First-principles data

1. ZrSiC2 [P63mc]: GGA-PBEsol elastic constant C13 125.2 GPa, elastic constant C33 252.2 GPa, elastic constant C44 17.59 GPa, Poisson's ratio (Hill average) 0.377, longitudinal speed of sound in a polycrystal 7.060 km/s, transverse speed of sound in a polycrystal 3.136 km/s
2. Nb₂Al [I4/mcm]: r²SCAN density of states within about 0.2 eV of the Fermi level 0.625 states/eV per atom, Drude plasma energy (mean over directions) 3.955 eV, Drude plasma energy (in the basal plane) 3.674 eV, Drude plasma energy (along c) 4.464 eV, resistivity times mean free path, ρλ (mean over directions) 13.20 10⁻¹⁶ Ω m², resistivity times mean free path, ρλ (in the basal plane) 15.34 10⁻¹⁶ Ω m²
3. Cs₂SrCdCl₆ [Fm3̄m], -1.6% biaxial strain in the (110) plane: r2SCAN+D4 energy relative to the unstrained cell 2.573 meV/atom, mean in-plane stress, positive in tension -0.824 GPa
4. Hf2PdCu3 [P4mm]: PET-OMAD-S (machine-learned potential) volume 15.2 Å³ per atom
5. wurtzite GaP [P63mc], at 1 GPa: PBEsol+D4 lowest optical phonon at the zone centre (negative if imaginary) 70.94 cm⁻¹, mean electronic relative permittivity 10.23, long-wavelength refractive index (mean over directions) 3.198 [measured: GaP (zincblende, F-43m) at ambient pressure: electronic permittivity = 9.11 (300 K, derived from refractive index data), refractive index = 3.36 (300 K)]
6. BeCdO₂ [I4̄2d]: WC computed smallest direct gap 1.431 eV
7. Mg₃Te₂Se [Immm]: SevenNet-0 (machine-learned potential) bulk modulus 54 GPa
8. Ge₄C [R3m], +3% biaxial strain in the (0001) plane: PET-OMat-S (machine-learned potential) lowest optical phonon at the zone centre (negative if imaginary) 49.23 cm⁻¹